Computed values

When Hf2Ni4ZnIn [P-3m1] is calculated with MACE-MPA-0 (machine-learned potential) (remark: without LO-TO splitting), the top zone-centre optical mode is 234 cm⁻¹.

We ran DFT (PBEsol) on PtAg8 [I4/mmm] (remark: without LO-TO splitting) and found that its top zone-centre optical mode is 166 cm⁻¹.

We ran DFT (PBEsol) on LaRu2NiGa4 [R-3m] (remark: without LO-TO splitting) and found that its top zone-centre optical mode is 235 cm⁻¹.

We ran DFT (PBEsol) on NiAu2Sn4 [C2/m] (remark: without LO-TO splitting) and found that its top zone-centre optical mode is 205 cm⁻¹.

When Sn5SSe4 [C2/m] is calculated with DFT (PBEsol) (remark: without LO-TO splitting), the top zone-centre optical mode is 174 cm⁻¹.

When Sr3Al2O6 [I4/mmm] is calculated with MACE-MPA-0 (machine-learned potential) (remark: without LO-TO splitting), the top zone-centre optical mode is 706 cm⁻¹.

We ran DFT (PBEsol) on CrNi5 [P-62m] (remark: without LO-TO splitting) and found that its top zone-centre optical mode is 314 cm⁻¹.

When LaY2Ni4Zn2 [C2/m] is calculated with SevenNet-0 (machine-learned potential) (remark: without LO-TO splitting), the top zone-centre optical mode is 217 cm⁻¹.

We ran SevenNet-l3i5 (machine-learned potential) on V4W3Cr [P4/mmm] (remark: without LO-TO splitting) and found that its top zone-centre optical mode is 236 cm⁻¹.

When SrCaGe [P4/nmm] is calculated with MACE-MPA-0 (machine-learned potential) (remark: without LO-TO splitting), the top zone-centre optical mode is 206 cm⁻¹.

When Mg3HfAu4 [P4/mmm] is calculated with DFT (PBEsol) (remark: without LO-TO splitting), the top zone-centre optical mode is 268 cm⁻¹.

When Hf5NbIn2 [I4/mmm] is calculated with PET-OMAD-S (machine-learned potential) (remark: without LO-TO splitting), the top zone-centre optical mode is 204 cm⁻¹.

We ran PET-OMAD-S (machine-learned potential) on YZr4N4 [I4/m] (remark: without LO-TO splitting) and found that its top zone-centre optical mode is 520 cm⁻¹.

We ran PET-OMAD-S (machine-learned potential) on Mo2AsS2 [P21/m] (remark: without LO-TO splitting) and found that its top zone-centre optical mode is 435 cm⁻¹.

When Y6Au5Sn [Cmmm] is calculated with DFT (PBEsol) (remark: without LO-TO splitting), the top zone-centre optical mode is 175 cm⁻¹.

When Ca2AlF8 [C2/m] is calculated with PET-MAD-S 1.6 (machine-learned potential) (remark: without LO-TO splitting), the top zone-centre optical mode is 641 cm⁻¹.

When HfZrW2C4 [C2/m] is calculated with DFT (PBEsol) (remark: without LO-TO splitting), the top zone-centre optical mode is 694 cm⁻¹.

When Ti2TaZn [P4/mmm] is calculated with MACE-MPA-0 (machine-learned potential) (remark: without LO-TO splitting), the top zone-centre optical mode is 218 cm⁻¹.

When Ba2GeBi2 [C2/m] is calculated with PET-OMAD-S+D3(BJ) (machine-learned potential) (remark: without LO-TO splitting), the top zone-centre optical mode is 177 cm⁻¹.

When Sc3Ir2Sn [P4/mmm] is calculated with DFT (PBEsol) (remark: without LO-TO splitting), the top zone-centre optical mode is 321 cm⁻¹.

When La3Ni2Si3 [Cmcm] is calculated with MACE-MPA-0 (machine-learned potential) (remark: without LO-TO splitting), the top zone-centre optical mode is 348 cm⁻¹.

When K2NaCrH6 [Fm-3m] is calculated with DFT (PBEsol) (remark: without LO-TO splitting), the top zone-centre optical mode is 1577 cm⁻¹.

We ran DFT (PBEsol) on CaAuAl2 [Cmcm] (remark: without LO-TO splitting) and found that its top zone-centre optical mode is 324 cm⁻¹.

When BaAg2Zn2 [I4/mmm] is calculated with PET-MAD-S 1.6 (machine-learned potential) (remark: without LO-TO splitting), the top zone-centre optical mode is 149 cm⁻¹.